Computed values

formula & space group & system & theory & shearing stress (τ) [GPa] \\
\hline
Y4Bi3Sb & Pm-3m & +4.5% shear strain between [110] and [001] & r²SCAN & 0.989 \\
HfTi3O8 & P-4m2 & +2.25% shear strain between [110] and [001] & GGA-PBE & 0.864 \\
Sr3HfTi2O9 & P4/mmm & +2.25% shear strain between [100] and [001] & MACE-MPA-0 (machine-learned potential) & 2.147 \\
In4SbBi3 & Pmma, orthorhombic & +2.25% shear strain between [100] and [001] & GGA-PBE & 0.358 \\